L12 NbRu₃ [Pm-3m, no. 221]; DFT (r2SCAN); calculated bandgap: 0.00 eV [measured: NbRu3 (phase not stated): band gap = 0 eV (a metal, no gap)]
TiNiCo2 [P4/mmm]; DFT (r2SCAN) (remark: doubtful); magnetization M: 0.45 μB/atom
Ga₂Al₃N₃P₂ [R3m, no. 160]; SevenNet-0 (machine-learned potential); c44: 30.43 GPa; Poisson's ratio νH in the Hill approximation: 0.327; Vickers hardness predicted by an empirical model: 4.994 GPa; polycrystalline longitudinal sound velocity: 5.837 km/s; shear sound speed (polycrystalline): 2.960 km/s; Debye temperature from elastic constants: 407.2 K
Ag2SnBi [P3m1]; MGGAC; mean density of states in a window of roughly ±0.4 eV centred on EF: 0.399 states/eV per atom